{"formula": "HfO2", "sg": "Pca21", "case": "Ta on Hf's site next to Zr on Hf's site, charge -1, spin 1, about C1 symmetry, nucleus: Hf with 7 O at 2.05 to 2.22 Å, 3.46 Å from the atom with the most spin", "xc": "DD-PBE0 on HSE06 geometries", "remark": "hardly checked against measurements for such a metal; the electron may be partly the host's own; the isotropic part lacks core polarization", "isotropic hyperfine coupling constant of ¹⁷⁷Hf [MHz]": 9.59, "¹⁷⁷Hf anisotropic hyperfine parameter b (A∥ = a + 2b) [MHz]": -0.30}